First-principles data

Q: What does r2SCAN+rVV10 give for the manganese nickel arsenide MnNi6As in Fm-3m, #225?
A: The E_form is -0.15 eV per atom.

Task: estimate the r²SCAN result for the gadolinium aluminum oxide GdAl22O34 in P-1, #2.
Answer: E_form -3.25 eV per atom

Q: What does HSE06 give for Ti3MgLa2Sr2O12 in P1, #1?
A: The E_form is -3.32 eV per atom.

Task: estimate the r²SCAN result for the lanthanum iridium oxide La6Ir2O in P21/c, #14.
Answer: E_form -1.13 eV per atom